crystal; system; theory; remark; energy relative to the average O site, charge +2 [eV]
oxygen vacancy in low-density amorphous InGaZnO4 (5.24 g/cm³); averaged over the O sites of 3 In + 1 Zn type; r²SCAN; "a learned potential made the glass; not checked against measurements"; -0.31